Simulation summary

Compound	Case	Functional	Remark	Adsorption energy (negative if bound) [eV]
HCHO adsorbed on amorphous SiO2 with 4.1 OH per nm²	coverage 0.69 per nm², intact	HSE06-D3//r2SCAN+rVV10	the same calculation in r2SCAN+rVV10 missed its lab check; one small patch, and a learned potential made the glass; the surface is metastable, as it has a lower form; at best metastable, as a reacted form is lower in r2SCAN+rVV10	-0.74
NF₃ adsorption on OH- and H-covered Si(100)-2×1, one OH and one H per dimer, all OH on the same side of the row	not dissociated, surface concentration 0.85E14 cm-2	ωB97M-V//r2SCAN+rVV10	not checked against measurements; at best metastable, as a reacted form is lower in r2SCAN+rVV10	-0.21